gaseous InCpCl2, name: dichloro(cyclopentadienyl)indium; G0W0@ωB97X-D3(BJ)//ωB97X-D3(BJ) (remark: not checked against measurements); BE of occupied level 14 (levels counted from the highest, degeneracies grouped): 25.5 eV; BE of occupied level 15 (levels counted from the highest, degeneracies grouped): 25.5 eV; BE of occupied level 16 (levels counted from the highest, degeneracies grouped): 25.9 eV; BE of occupied level 17 (levels counted from the highest, degeneracies grouped): 27.4 eV